{"formula": "cubic BaZrO₃", "measured": "band gap 5.3 eV (cubic perovskite)", "xc": "PBE0@PBE", "calculated bandgap [eV]": 5.72}
{"formula": "CoNiGe₂", "sg": "Pmn2₁, no. 31", "case": "+4.5% shear strain between [001] and [010]", "xc": "GGA-PBEsol", "calculated bandgap [eV]": 0.00}
{"formula": "MgSO4", "sg": "Cmcm", "xc": "mBJ", "calculated bandgap [eV]": 8.36}
{"formula": "HfTiGeSi₃", "sg": "C2, no. 5", "case": "+2.4% biaxial strain in the (001) plane", "xc": "revTPSS", "calculated bandgap [eV]": 0.00}
{"formula": "PbHfSb₂S₂", "sg": "P4mm, no. 99", "xc": "HSE", "calculated bandgap [eV]": 0.00}
{"formula": "Ge₆SSe₂Te₃", "sg": "C2, no. 5", "case": "+0.5% biaxial strain in the (001) plane", "xc": "HSE06@PBE", "calculated bandgap [eV]": 0.60}
{"formula": "SrZn₂As₂", "sg": "P4/nmm, no. 129", "xc": "GGA-PBE", "calculated bandgap [eV]": 0.00}
{"formula": "MgCdZn₄O₆", "sg": "Cm, no. 8", "xc": "GGA-PBE", "calculated bandgap [eV]": 0.77}
{"formula": "spinel LiV₂O₄", "case": "started as Fd-3m", "xc": "vdW-DF", "calculated bandgap [eV]": 0.00}
{"formula": "Co₄Pt₂TiNiAl₈", "sg": "Imm2, no. 44", "case": "+2% biaxial strain in the (001) plane", "xc": "optB88-vdW", "calculated bandgap [eV]": 0.00}
{"formula": "Zr2N2O", "sg": "I4/mmm", "xc": "GGA-PBE", "calculated bandgap [eV]": 1.61}
{"formula": "Zn₂SnGeN₄", "sg": "Pc, no. 7", "case": "at 2.5 GPa", "xc": "PBE+D3(BJ)", "calculated bandgap [eV]": 1.03}
{"formula": "GaF₃", "sg": "R3̄c, no. 167", "case": "on the lattice of CrF3", "measured": "unstrained GaF3 (R-3c): band gap 9.8 eV", "xc": "GGA-PBEsol", "calculated bandgap [eV]": 5.02}
{"formula": "MnPdNi₆", "sg": "P4/mmm, no. 123", "xc": "vdW-DF-C09", "calculated bandgap [eV]": 0.00}
{"formula": "CaSrZr2O6", "sg": "Amm2", "xc": "LDA", "calculated bandgap [eV]": 3.43}
{"formula": "GeSi₃", "sg": "P6̄m2, no. 187", "case": "+0.75% biaxial strain in the (11-20) plane", "xc": "HSE", "calculated bandgap [eV]": 0.89}